Compound & Symmetry & System & Functional & Remark & Result \\
\hline
clean (0001) surface of cobalt & - & F atom (bonded to 3 Co of the surface) of reacted MoF6 (split into F5Mo (on Co) and F (on Co)), coverage 1.19 per nm² & RPBE ΔSCF on r2SCAN+rVV10 geometries & not checked against measurements; other products may be lower & F 1s XPS chemical shift referenced to F bonded to Mo in the free MoF$_{6}$ molecule after addition of the adsorbate-free surface's work function -4.51 eV \\
H$_{2}$S adsorption on fluorinated bixbyite Y$_{2}$O$_{3}$(111), bridging F coverage 3.1 nm⁻² & - & coverage 0.52 per nm², intact & r2SCAN+rVV10 & at best metastable, as a reacted form is lower in r2SCAN+rVV10 & E$_{def}$(surface) 0.06 eV; E$_{def}$(adsorbate) 0.01 eV; E$_{int}$ between the deformed adsorbate and surface -0.76 eV; nonlocal dispersion contribution to the adsorption energy -0.14 eV; ΔZPE_ads 0.06 eV; highest harmonic wavenumber of the adsorbate 2518 cm-1 \\
bare copper(111) & - & reaction RuO4 → RuO4* (between the inhibitors) at a full inhibitor layer of butanoic acid (bound by nPrCOOH → C4H7O2* + ½ H2; 6.1 per nm²), less one molecule per cell,, 1.48 nm² cell & optB88-vdW//r2SCAN+rVV10 & not checked against measurements; the inhibitors move aside, over an unknown barrier; the top may be a constrained point on the way into the layer & transition-state energy relative to the separated reactants -0.60 eV \\
aqueous-phase Br$_{2}$ oxidation of the Si(SiH$_{3}$)$_{2}$(OH)-SiH$_{3}$ cluster model of Si at its Si-Si bond & - & 3 further explicit waters, etchant at 1 mol/L, one-step oxidation & PBE0-D3(BJ)/SMD//B3LYP-D4 & this method missed its lab check; the change with temperature is unreliable & log10 of the reaction rate per bond in 1/s from the Eyring equation at 80 °C with 1 M etchant 3.5 \\
adsorbed layer of H atoms on Rh(111) & - & 1.01 nm² cell & optB88-vdW//rev-vdW-DF2 & - & mean energy of formation per adsorbate from H$_{2}$(g) at 1.0 per nm² -0.46 eV; mean energy of formation per adsorbate from H$_{2}$(g) at 4.0 per nm² -0.45 eV; mean energy of formation per adsorbate from H$_{2}$(g) at 6.0 per nm² -0.45 eV; mean energy of formation per adsorbate from H$_{2}$(g) at 7.9 per nm² -0.45 eV; mean energy of formation per adsorbate from H$_{2}$(g) at 9.9 per nm² -0.44 eV; mean energy of formation per adsorbate from H$_{2}$(g) at 11.9 per nm² -0.44 eV \\
amorphous Si$_{3}$N$_{4}$ with 4.3×10¹⁴ cm⁻² NH$_{2}$ and 4.3×10¹⁴ cm⁻² NH & - & reaction N-H* + Ru(tmm)(CO)3 → N-Ru(CO)3(tmm·H)* (Ru(tmm)(CO)3 = tricarbonyl(trimethylenemethane)ruthenium) at a full inhibitor layer of CF3COOH (bound by CF3COOH + NH2* → C2O2F3* + NH3; 3.4 per nm²), 1.16 nm² cell & rev-vdW-DF2//r2SCAN+rVV10 & not checked against measurements; its edge-sharing tetrahedra may be unusually reactive; one patch of a glass that a learned potential made; the slab has a lower form & energy change of reaction from isolated reactants to adsorbed products 1.00 eV \\
single gas-phase pair of neutral V and Pd atoms & - & lowest electronic state found & scalar-relativistic r2SCAN & - & excitation energy from the lowest to the next electron configuration found at 1.6 Å 0.28 eV; excitation energy from the lowest to the next electron configuration found at 1.8 Å 0.04 eV; excitation energy from the lowest to the next electron configuration found at 2 Å 0.08 eV \\
reaction Ta((CH3)3CN)(N(CH3)2)3(g) + 2 SiH2I2(g) → TaSi2(s) + CH3C(CH2)CH3(g) + 2 CH3NCH2(g) + 2 HCN(g) + 7/2 H2(g) + 4 HI(g) & - & - & ωB97M(2) with measured sublimation enthalpies and rev-vdW-DF2's formation energy of the solid & the same calculation in ωB97M-V missed its lab check & enthalpy of reaction at 298 K 8.16 eV \\
HfZrO4 & Pc & interstitial H, net spin 1 μB at charge 0 and 0 μB at charge -1 & HISS & one charge is never the lowest (negative U); a lower electronic state was found; such barriers missed their lab check, and real ones can be far lower & Marcus barrier for conduction-band electron capture by the 0 charge state 0.00 eV \\
low-density non-crystalline InGaZnO$_{4}$ (mass density 5.24 g/cm³) & - & Zn atom (neighbours O at 1.84, 1.91 and 1.99 Å; nearest metal Ga at 2.73 Å; 2.75 Å from the defect) at an O vacancy (charge +2; the missing O was bonded to 2 Ga and 1 Zn; nearest metals Zn at 2.8 Å, Ga at 3.0 Å, Ga at 3.1 Å, Ga at 3.1 Å and Zn at 3.1 Å) & r²SCAN & not checked against measurements; a learned potential made the glass; includes a lasting rearrangement of the glass; without the cell's charged background, about 0.2 eV higher per unit of positive charge; with the core hole its sign may differ & initial-state Zn 1s core-level binding energy shift relative to the Zn average in the defect-free film 1.13 eV; Zn 1s BE shift (initial state only, same atom, defective minus pristine) 0.49 eV \\
single gas-phase pair of neutral V and Se atoms & - & lowest electronic state found, relative to the separate atoms & scalar-relativistic r2SCAN & not checked against measurements; r2SCAN's free V atom has a configuration that isn't the lowest in CCSD(T) & pair potential V(r) at r = 0.9 Å 175.6 eV; pair potential V(r) at r = 1 Å 110.8 eV; pair potential V(r) at r = 1.1 Å 69.84 eV; pair potential V(r) at r = 1.2 Å 44.06 eV; pair potential V(r) at r = 1.3 Å 27.78 eV; pair potential V(r) at r = 1.4 Å 16.46 eV \\
SiCl$_{3}$N(CH$_{3}$)$_{2}$* → N(CH$_{3}$)$_{2}$* + SiCl$_{3}$* on Si-terminated RhSi(011) (MnP type, lattice parameters b < a < c) & - & - & RPBE//rev-vdW-DF2 & further bonds break past the saddle & E$_{TS}$ relative to the gas-phase reactant 1.07 eV \\
gaseous Cu(acac)2 & - & acac: acetylacetonate & ωB97X-D3(BJ) & - & total dipole moment 0.00 D \\
gas-phase reaction HfCp2Me2 + H2O → HfCp2Me(OH) + CH4 & - & - & PBE0-D3(BJ) & not checked against measurements & ΔH$_{rxn}$ at 298 K -149.5 kJ mol⁻¹; reaction entropy ΔS$_{r}$ (298 K, 1 bar) -8 J/(mol K) \\
ZnO:Nb (P63mc, [Nb] = 1.2×10²¹ cm⁻³, 2.78% of Zn sites) & - & periodic array of neutral dopants, at the undoped r2SCAN lattice, site symmetry m, no spin-orbit coupling & LAK on r2SCAN geometries & not checked against measurements; another form is close in energy, and other methods may prefer it & rigid-band Fermi level above the CBM of the pristine host at the same electron density 1.181 eV; DOS at the Fermi level in the rigid-band approximation (undoped host, same electron density) 2e+21 per eV per cm³ \\
monolayer of In$_{2}$Se$_{3}$ based on the α-In$_{2}$Se$_{3}$ structure & - & uniform polarization reversal at fixed lattice, at the transition state & r2SCAN+rVV10 & not checked against measurements & min. In-Se bond length (In CN 4) 2.53 Å; largest In-Se separation within the 4-atom coordination shell of In 2.66 Å; min. In-Se bond length (In CN 6) 2.63 Å; largest In-Se separation within the 6-atom coordination shell of In 3.15 Å \\